DFT results

Formula, Case, Theory, Lowest Wiberg bond order from Ba to the ligand's carbonyl O, Highest Wiberg bond order from Ba to the ligand's carbonyl O, Minimum barium–water Wiberg bond index, Largest Ba–water Wiberg bond order
water-solvated [Ba(C5H7O2)(OH)(H2O)7] complex, "distorted bicapped square antiprismatic, singlet, ligand bound by 2 carbonyl O; ligand, in any protonation state: acetylacetonate", ωB97M-V/SMD//B3LYP-D4 with no outer waters, 0.03, 0.06, 0.03, 0.04